Simulation summary

[LC-ωPBE-D3(BJ)/SMD//B3LYP-D4] hydrolysis of the Ge–H bond in the germanium cluster model GeH(GeH3)F–H in aqueous solution, in neat water with 3 additional explicit waters, associative route (remark: this method missed its lab check; no saddle was found, so a constrained structure stands in for it): Gibbs energy of activation Δ‡G for TS1 measured from the isolated reactants (formation of the Ge-O bond, 25 °C) = 22.0 kJ/mol
[r2SCAN meta-GGA] AlN (aluminum nitride), Al-site Pd (remark: the spin is unsure): number of unpaired electrons per defect of charge +2 = 1, number of unpaired electrons per defect of charge +1 = 2, number of unpaired electrons per defect of charge 0 = 3, number of unpaired electrons per defect of charge -1 = 2, number of unpaired electrons per defect of charge -2 = 1, number of unpaired electrons per defect of charge -3 = 0.0
[transition-state theory on r2SCAN+rVV10] hydroxylated (101) surface of α-cristobalite SiO2, 4.9 OH nm⁻², all single silanols, reaction O-SiMe3* + O3 → O-SiMe2(CH2-OOOH)* (oxidant's insertion; following O-H* + SiMe3(NMe2) → O-SiMe3* + HNMe2; the grafted Si is bonded to one O of the surface), periodic surface cell, 1.63 nm² (remark: not checked against measurements; a spin crossing wasn't calculated; one determinant describes ozone poorly): log rate (base 10, s⁻¹ per free site) with the gas at 1 Torr as the initial state, at 100 °C = -0.2, log rate (base 10, s⁻¹ per free site) with the gas at 1 Torr as the initial state, at 200 °C = 0.4, log rate (base 10, s⁻¹ per free site) with the gas at 1 Torr as the initial state, at 300 °C = 0.8, log rate (base 10, s⁻¹ per free site) with the gas at 1 Torr as the initial state, at 400 °C = 1.1, lg(k/s⁻¹), adsorbed state → TS, at 100 °C = 5.6, lg(k/s⁻¹), adsorbed state → TS, at 200 °C = 7.0
[r2SCAN + one-dimensional multiphonon theory with HSE06 coupling] InGaZnO4 (indium gallium zinc oxide) [No. 10], Ga-site Rh, cation-ordered structure, total magnetic moment 0 μB for q = +2 and 1 μB for q = +1 (remark: a lower electronic state was found; one charge would lose its carrier to a band; such values missed their lab check badly, and real capture can be far faster): hole capture cross-section σp at 300 K via direct multiphonon emission, defect charge q = +1 before capture = 2.1e-22 cm²